Calculated properties

Task: estimate the DFT (r2SCAN) result for Y2ScPdO [P4/mmm].
Answer: avg. Im ε_inter for λ from 800 to 2500 nm 20

Task: estimate the DFT (r2SCAN) result for Sc₃AgAu [Cmcm].
Answer: average Bader volume of Sc 14.2 Å3, average Bader volume of Ag 27.1 Å3 and average Bader volume of Au 31.6 Å3

Q: What does DFT (r2SCAN) give for Ca2Ru3Ir2B4 [Fmmm]?
A: The absolute value of the nuclear quadrupole coupling constant of boron is 1.02 MHz and the B NQR frequency ν_NQR (highest line) is 0.514 MHz.

Q: What does r²SCAN+U give for CrWMoO₆ [P-31c]?
A: The shortest W–O bond length is 1.92 angstrom, the shortest Cr–O bond length is 1.98 angstrom and the shortest Mo–O bond length is 2.14 angstrom.

Q: What does DFT (r2SCAN) give for VMnFeGe [F-43m]?
A: The mean Bader effective charge Q_B of V is 0.98 e, the mean Bader effective charge Q_B of Mn is -0.16 e, the mean Bader effective charge Q_B of Fe is -0.43 e and the mean Bader effective charge Q_B of Ge is -0.38 e.

Task: estimate the r²SCAN+U result for YbMnF₅ [C2/c].
Answer: E_hull 41 meV per atom, calculated density 5.12 g/cc and formation energy per atom including spin-orbit coupling -3.603 eV per atom

Q: What does DFT (r2SCAN) give for Ti₄Au₂Ga₅ [P2/m]?
A: The ρλ figure of merit along the worst transport axis is 60.9 ×10⁻¹⁶ Ω m².

Q: What does DFT (r2SCAN) give for HfTi₂P [Cmcm]?
A: The small-sphere absorption in water over the 400–700 nm range is 13 μm²/μm³ and the small-sphere absorption in water over the 700–1350 nm range is 4.9 μm²/μm³.

Task: estimate the r²SCAN+U result for CoW3(PO4)6 [R3].
Answer: dE_g/dP 7.3 meV/GPa, calculated dE_g/d ln V -0.48 eV, calculated direct-gap volume deformation potential a_V -0.44 eV, d ln μ/d ln V of the magnetic moment μ 0.11 and bulk modulus B 65.7 GPa

Task: estimate the DFT (r2SCAN) result for Ti4InAlN2 [P-6m2] (remark: metallic, and in good metals electrons carry most of the heat).
Answer: B/G 1.42, longitudinal sound velocity 7.54 km/s, transverse acoustic velocity 4.55 km/s, mean sound velocity v_m 5.03 km/s, Debye temperature θ_D 626 K and minimum lattice thermal conductivity κ_min 1.6 W/mK

Task: estimate the r²SCAN+rVV10 result for ZnAs2O4 [P21/c].
Answer: elastic modulus c44 12.7 GPa, elastic modulus c55 18.1 GPa, elastic modulus c66 31.1 GPa, elastic modulus c15 -3.9 GPa, elastic modulus c25 1.1 GPa and elastic modulus c35 -3.0 GPa

Task: estimate the DFT (r2SCAN) result for Hf2AgGa3 [Cm].
Answer: K_0 126 GPa